Task: estimate the HSE result for YRuRhSn [F-43m].
Answer: N(E) within ~0.2 eV of EF 0.084 states/eV per atom

Task: estimate the r²SCAN result for Ti3VC2N2 [C2/m, #12].
Answer: a-axis lattice constant 9.951 Å, unit cell dimension b 3.004 Å, unit-cell parameter c 5.187 Å, D_calc 5.371 g cm⁻³, average nearest-neighbor distance ⟨dNN⟩ 2.095 Å and angle β between the conventional lattice vectors a and c 100.5 degrees

Q: What does mBEEF give for As substituting for Se (site 4 of 4) in Mo3ReSe8 [Imm2] (1 in 16)?
A: The N(E) within ~0.4 eV of EF is 0.205 states/eV per atom.

Q: What does MACE-MPA-0 (machine-learned potential) give for a neutral vacant nickel site in Mg2NiAl3 [P63/mmc, #194] (36-atom cell, from the pure elements)?
A: The defect formation energy is 2.09 eV.

Q: What does GGA-PBEsol give for a (11-20)-oriented GaBN2 surface [P3m1, #156] (8.6 Å film)?
A: The E_vac − E_VBM is 5.21 eV.

Q: What does rVV10 give for Ta2NbMoSe8 [P-6m2, #187]?
A: The formation energy from the elements is -0.70 eV atom⁻¹.

Q: What does r²SCAN give for Ga4NP2As [Cm, #8]?
A: The a-axis lattice constant is 12.31 Å, the unit cell dimension b is 3.732 Å and the unit-cell parameter c is 6.466 Å.

Q: What does r²SCAN give for Ti4Fe5Ga [P4/mmm, #123]?
A: The volume is 12.4 Å³ per atom.

Q: What does r²SCAN give for NbMoRuC [P-6m2, #187]?
A: The N(E) within ~0.4 eV of EF is 0.590 states/eV per atom.

Task: estimate the HSE result for Mg2Nb2O7 [P-1, #2].
Answer: a-axis lattice constant 5.282 Å, unit cell dimension b 5.401 Å and unit-cell parameter c 10.39 Å

Task: estimate the GGA-PBEsol result for a manganese dopant on a ruthenium site in Ba3ZrRu2O9 [P63/mmc, #194] (1 in 4).
Answer: spin polarization around the Fermi energy 24.49 %, total magnetic moment per cell 0.706 μB and largest on-site spin moment 2.311 μB

Task: estimate the GGA-PBEsol result for a (001)-oriented PbFCl-type NdSF surface (20.4 Å film).
Answer: surface formation energy 0.61 J/m^2

Task: estimate the GGA-PBEsol result for a bismuth dopant on a silicon site in Hf2IrSi2 [C2/m, #12] (1 in 12).
Answer: N(E) within ~0.4 eV of EF 0.366 states/eV per atom

Task: estimate the r2SCAN+rVV10 result for a neutral vacant silicon site (site 3 of 5) in Si4C [Imm2, #44] (30-atom cell, C-rich).
Answer: defect formation energy 1.59 eV

Q: What does r2SCAN+D3(BJ) give for a neutral B interstitial in In3Sn [P4/mmm] (32-atom cell, In-rich) (remark: doubtful)?
A: The defect formation energy is 2.08 eV.

Q: What does GAM give for BaInP [P4/nmm, #129] (remark: doubtful: it includes the strain energy of another functional's geometry)?
A: The formation energy from the elements is -0.39 eV atom⁻¹.

Task: estimate the HSE result for a neutral germanium self-interstitial in GeSi2 [P63/mmc, #194] (36-atom cell, Si-rich) (remark: doubtful: it includes the strain energy of another functional's geometry).
Answer: defect formation energy 3.50 eV

Task: estimate the r²SCAN result for a neutral vacant strontium site in SrPd2ZnGa [I-4m2, #119] (25-atom cell).
Answer: mean radial displacement of the defect's first coordination shell (positive outward) -0.019 Å and greatest distance moved by any host atom 0.110 Å

Task: estimate the GGA-PBEsol result for a (110)-oriented FeCo2Ni2 surface [I4mm, #107] (5.2 Å film).
Answer: average nearest-neighbor distance ⟨dNN⟩ 2.415 Å, slab thickness between the outermost nuclei 3.508 Å and min. internuclear distance 2.384 Å

Task: estimate the GGA-PBEsol result for a neutral yttrium self-interstitial in LaY2In6 [P6/mmm, #191] (27-atom cell, from the pure elements) (remark: doubtful).
Answer: defect formation energy 2.60 eV

Task: estimate the optB88-vdW result for a neutral vacant tantalum site (next to 3 S and 3 Se) in TaMoSSe3 [P3m1, #156] (48-atom cell).
Answer: N(E) within ~0.4 eV of EF 0.298 states/eV per atom

Q: What does HSE give for CsHBr2 [I4/mcm, #140]?
A: The elastic tensor component C44 is 3.92 GPa, the Poisson's ratio (Voigt–Reuss–Hill average) is 0.293, the longitudinal acoustic velocity (polycrystalline average) is 2.112 km s⁻¹, the polycrystalline transverse sound velocity is 1.142 km s⁻¹ and the Debye temperature from elastic wave velocities is 114.9 K.

Q: What does r2SCAN+SOC give for a neutral vacant zirconium site (15-fold site) in Zr3IrN [Cmcm, #63] (30-atom cell)?
A: The N(E) within ~0.4 eV of EF is 0.597 states/eV per atom.

Task: estimate the GGA-PBEsol result for Sr2GaGeN [P21/m].
Answer: volume 22.8 Å³ per atom

Task: estimate the GAM result for a neutral oxygen self-interstitial in ZnBi2MnO6 [R3, #146] (30-atom cell, from the pure elements) (remark: doubtful: it includes the strain energy of another functional's geometry).
Answer: defect formation energy 1.75 eV

Task: estimate the r²SCAN result for ZrAgCu [P-6m2, #187].
Answer: a-axis lattice constant 4.543 Å and unit-cell parameter c 2.827 Å

Q: What does r2SCAN+D3(BJ) give for a phosphorus dopant on a tellurium site (site 2 of 3) in Hf2STe3 [Pm, #6] (1 in 12)?
A: The N(E) within ~0.4 eV of EF is 0.198 states/eV per atom.

Q: What does r²SCAN give for the (001) surface of AuCu2 [I41/amd] (11.5 Å film)?
A: The N(E) within ~0.2 eV of EF is 0.257 states/eV per atom.

Q: What does GGA-PBEsol give for a (110) thin film of Sr2Au2Bi (about 14 Å thick (on the ordered crystal's own axes))?
A: The a-axis lattice constant is 3.782 Å, the unit cell dimension b is 8.020 Å, the average nearest-neighbor distance ⟨dNN⟩ is 2.965 Å and the geometric thickness (center to center of the outermost atoms) is 11.76 Å.

Task: estimate the rMS-RPBEl result for Mg2MnAu9 [P4/mmm, #123] (remark: doubtful).
Answer: N(E) within ~0.4 eV of EF 0.316 states/eV per atom

Task: estimate the vdW-DF-C09 result for a hafnium dopant on a zirconium site in Ti3Zr2C2N3 [C2/m, #12] (16.7% Hf).
Answer: N(E) within ~0.4 eV of EF 0.319 states/eV per atom

Task: estimate the r²SCAN result for ZrVCu2Ga4 [P4mm].
Answer: a-axis lattice constant 3.803 Å, D_calc 7.504 g cm⁻³, average nearest-neighbor distance ⟨dNN⟩ 2.598 Å and average distance between Cu and its 12 nearest neighbours 2.658 Å